Calculated properties

PBEsol ΔSCF on r2SCAN+rVV10 geometries predicts that a surface Ni atom (bonded to 4 Si, and to Cl of the adsorbate; 0.2 Å above the adsorbate-free surface's top heavy atom) beside intact adsorbed TaCl5 on bare NiSi (010) substrate (Pnma axes, b < a, c) (areal coverage of 0.89 per square nanometer) (remark: its lab check passed, but had no case like this; the thin slab distorts; the surface is metastable, as it has a lower form; at best metastable, as a reacted form is lower) has a Ni 2p3/2 BE shift from the substrate signal of -0.78 eV.